PBEsol gives Al₂Ga₂SiO₈ [C2/m] (ε_[100] = +1.6%, uniaxial) a lattice constant a of 12.19 angstrom, a b of 2.885 angstrom, a lattice parameter c of 9.188 angstrom, a ρ of 4.455 g cm⁻³, a mean nearest-neighbour distance of 1.817 angstrom and a shortest Al–neighbor distance in the first coordination shell of 1.853 angstrom.

PBE predicts that Sn3Si5 [R3m] (-2% biaxial strain in the (0001) plane) has a lattice constant a of 4.102 angstrom, a lattice parameter c of 41.46 angstrom, a ρ of 4.094 g cm⁻³, a mean nearest-neighbour distance of 2.498 angstrom, a shortest Sn–neighbor distance in the first coordination shell of 2.558 angstrom and a longest center-to-vertex distance in the Sn coordination polyhedron of 2.630 angstrom.